Computed values

| formula | symmetry | system | functional | result |
|---|---|---|---|---|
| tetragonal YScV2O8 | No. 82 | (001) plane strained biaxially by +0.75% | PET-MAD-S 1.6 (machine-learned potential) | strain energy E_s 1.123 meV/atom; mean in-plane stress σ_∥ (positive = tensile) 2.130 GPa |
| RuPtAl2 | P4/mmm | - | r2SCAN | average volume per atom 13.6 Å³ per atom |